Si-site As (next to 1 Co and 3 Ni) in trigonal Co2 Ni1 Si6 in No. 164 (dopant: As, 16.7%) was studied in WC, where its DOS within ~0.4 eV of E$_{F}$ equals 0.288 states/eV per atom.
Within DFT (PBEsol), O-site N (site 2 of 8) in monoclinic Mg3 O8 Zn5 in No. 6 (substituted fraction x = 1/16) is found to have a net spin magnetization integrated over the cell of 0.997 Bohr magnetons and a largest atomic spin magnetic moment of 0.313 Bohr magnetons.
Within optB88-vdW, cubic potassium antimonide(110) surface (11.6 Å thick film) is found to have an ionisation energy of 1.99 eV. Experimentally, K3Sb (phase not stated) has an ionisation energy of 2.6 eV (film, effective photoemission threshold of photocathode).
A neutral interstitial Cu atom in rhombohedral Al1 B1 Sb2 in No. 160 (cell size N$_{atoms}$ = 28) was studied in DFT (PBE), where its DOS within ~0.4 eV of E$_{F}$ equals 0.165 states/eV per atom.
Within DFT (PBEsol), Br substituting for Te in Mg2TeSe in P-4m2 (1 in 8) (remark: doubtful: it includes the strain energy of another functional's geometry) is found to have a substitution energy of 0.39 eV.
Within HSE06@PBE, a (110)-cut slab of Be1 P2 Sn1 (with a thickness of about 10 Å, orientation given in the ordered crystal's own axes) is found to have a conduction band minimum below the vacuum level of 4.56 eV.
Within DFT (PBE), Ti-site Hf (site 2 of 2) in monoclinic Si8 Ti3 Zr1 in No. 8 (substituted fraction x = 1/6) (remark: doubtful: it includes the strain energy of another functional's geometry) is found to have a substitution energy of 0.10 eV.
Within AM05, Ga-site In in alpha-gallium(III) oxide (substituted fraction x = 1/16) (remark: doubtful: it includes the strain energy of another functional's geometry) is found to have a substitution energy of 1.19 eV.
Within DFT (PBEsol), monoclinic In2 Ni3 Sb2(001) surface in No. 12 (5.0 Å thick film) is found to have a WF of 4.29 eV.
tetragonal Ge1 Si2(100) surface in No. 119 (H-passivated thin film, t = 7.9 Å) was studied in HSE06 hybrid DFT, where its computed smallest direct gap equals 1.933 eV.
rhombohedral Al1 Ga1(10-10) surface in No. 166 (10.1 Å thick film) was studied in DFT (PBE), where its avg. NN distance r$_{NN}$ equals 2.769 angstrom, its geometric slab thickness excluding atomic radii equals 9.165 angstrom and its shortest interatomic distance d$_{min}$ equals 2.715 angstrom.
P-site As in cubic gallium(III) phosphide (substituted fraction x = 1/16) was studied in DFT (PBE), where its substitution energy equals 0.20 eV.
Within DFT (PBE), a neutral N-site vacancy in epsilon-triiron nitride (24-atom simulation cell, Fe-rich chemical potentials) is found to have an E$_{form}$ of 0.57 eV.
Within PBE+D3(BJ), a 2D slab of trigonal As1 Cl1 Mg1 Zn1 in No. 156 (1-layer) (remark: doubtful) is found to have a WF of 3.05 eV.
orthorhombic Bi2 Ca2 O1 Sr2 in No. 44 was studied in DFT (PBEsol), where its cell parameter a equals 4.782 angstrom, its length of lattice vector b equals 4.874 angstrom, its c-axis length equals 17.16 angstrom, its density equals 5.725 g cm⁻³, its avg. NN distance r$_{NN}$ equals 2.775 angstrom and its shortest interatomic distance d$_{min}$ equals 2.366 angstrom.
Within r2SCAN meta-GGA, fcc copper(110) surface (11.3 Å thick film) is found to have an E$_{surf}$ of 1.82 J m⁻². In experiments on Cu (Fm-3m), the mean surface energy is 1.75 J/m² (in ultra high vacuum or helium).